According to DFT-r2SCAN, V3Nb3Si2 (space group No. 155) (remark: doubtful: it includes the strain energy of another functional's geometry) has an E_form of -0.4 eV atom⁻¹.